| crystal | method | remark | result |
|---|---|---|---|
| hexagonal Zr(10-11) on orthorhombic CaZrO3(001) | r2SCAN+rVV10 | - | shortest interfacial contact distance 2.18 Å; interfacial dipole shift 1.71 eV |
| β-Ga2O3/β-Al0.75In0.25GaO3 on β-Ga2O3(−201) | a dielectric-dependent hybrid with spin–orbit coupling | this method failed a lab check: barrier for holes | valence band offset Ev(β-Ga2O3) − Ev(β-Al0.75In0.25GaO3) -0.0667 eV |